First-principles data

PdCs2O2 in Immm, orthorhombic; r²SCAN+rVV10; atomic volume 19.8 Å^3/atom
baddeleyite (zirconium oxide); diffusion Monte Carlo on cohesion (with LDA's fixed nodes); DMC cohesive energy 7.62 eV per atom; vs lab value: cohesive energy = 7.562 eV per atom (monoclinic, 0 K)
V2MoO6 in P42/mnm; r²SCAN+U; ΔE_f -2.32 eV per atom
Ru2ThB2 in Fddd, orthorhombic; r2SCAN; atomic volume 14.9 Å^3/atom
IrLiRb2F6 in Fm-3m, cubic; DD-r²SCANH with spin-orbit coupling; computed E_g 7.35 eV
Al2Si4O11 in C2/m; PBE; magnetic moment 0.00 μB per atom
Sn3TlSrCs3 in Cc, monoclinic; r2SCAN; atomic volume 45.3 Å^3/atom
LiGeTaO5 in C2/c, monoclinic; PBE; ΔE_f -2.31 eV per atom